First-principles data

Formula & Space group & System & Functional & Remark & Formation energy [eV per atom] & expt. \\
\hline
LaOI & P4/nmm, no. 129 & - & SevenNet-0 (machine-learned potential) & - & -2.91 & - \\
WO3 & P21/c, no. 14 & - & PBEsol & - & -2.21 & WO3 (monoclinic, P21/c): formation enthalpy = -842.7 kJ/mol (298 K) \\
GaWMg14 & Amm2, no. 38 & - & PET-OMat-S (machine-learned potential) & - & 0.13 & - \\
EuHg2O2F2 & P4/mbm & - & PBE+U & - & -2.03 & - \\
SnWS3Te & P3m1, no. 156 & - & MS2 & doubtful: it includes the strain energy of another functional's geometry & -0.20 & - \\
Zn6YNaP5 & I4mm, no. 107 & - & PBE & - & -0.31 & - \\
FeMnBa2O6 & P4/mmm, no. 123 & - & PBEsol & - & -2.13 & - \\
GaInAsSb & Pmm2, no. 25 & - & PBE+D3(BJ) & - & -0.13 & - \\
CrTa3Se8 & - & nanosheet & MACE-MPA-0 (machine-learned potential) & - & -0.72 & - \\
SnSiO4 & Cc, no. 9 & - & MACE-MPA-0 (machine-learned potential) & doubtful: it relaxed to a cell whose proportions differ from the given one's by over 8% & -2.21 & - \\
CoPd & Imma & - & PBE & - & 0.09 & - \\
Zr2LaKO6 & P4/mmm, no. 123 & - & PW91 & doubtful: it includes the strain energy of another functional's geometry & -3.26 & - \\
GaBN2 & Pmm2 & - & MACE-MPA-0+D3(BJ) (machine-learned potential) & - & -0.53 & - \\
InGaYN3 & P3m1, no. 156 & - & MACE-MPA-0 (machine-learned potential) & - & -0.43 & - \\
GaInTe2 & P-6m2, no. 187 & - & rSCAN & doubtful: it includes the strain energy of another functional's geometry & -0.44 & - \\
LiKBr3 & R-3c, no. 167 & - & PBE & - & -1.27 & - \\
Mg3Si2GeSb6 & P31m, no. 157 & - & LAK & doubtful: it includes the strain energy of another functional's geometry & 0.05 & - \\
Hf3Mo3C4Si2 & P-3m1 & - & PBEsol & doubtful: it includes the strain energy of another functional's geometry & -0.53 & - \\
In2B3NAs4 & R3m & - & PBE & - & 0.22 & - \\
In2O3 & P-4m2, no. 115 & - & SevenNet-0 (machine-learned potential) & - & -1.32 & In2O3 (Ia-3): formation enthalpy = -927.4 kJ/mol, or -1.922 eV/atom (298 K) \\
In2Sc2BN5 & R3m, no. 160 & - & PBE & doubtful: it includes the strain energy of another functional's geometry & -0.27 & - \\
CdSnSeTe & - & nanosheet & WC & doubtful: it includes the strain energy of another functional's geometry & -0.26 & - \\
Mg3Cd3P4 & P-42m & - & LDA & doubtful: it includes the strain energy of another functional's geometry & -0.16 & - \\
hexagonal InNi2 & P63/mmc, no. 194 & - & r2SCAN & - & -0.02 & - \\